A N interstitial defect in CuAu-ordered GaAlAs₂ (an ordered alloy) was studied in DD-RSH-CAM, where its distance from the N atom to its nearest neighbour, As (charge +1) equals 1.78 Å, its distance from the N atom to its nearest neighbour, As (charge 0) equals 1.81 Å and its distance from the N atom to its nearest neighbour, Al (charge -1) equals 1.78 Å. Within HSE06, a N-for-Se substitution in monoclinic arsenic triselenide in P2₁/c (on the 4e site with 2 As neighbours at a mean 2.41 Å) is found to have a distance from the N atom to its nearest neighbour, As (charge +1) of 1.89 Å, a displacement of the N atom from the lattice site (charge +1) of 1.15 Å, a distance from the N atom to its nearest neighbour, As (charge -1) of 1.75 Å and a displacement of the N atom from the lattice site (charge -1) of 0.55 Å.